crystal; case; theory; work function [eV]
Zr5NO2; (110) film, thickness: approx. 10 Å, indexing: ordered cell; DFT (r2SCAN); 3.1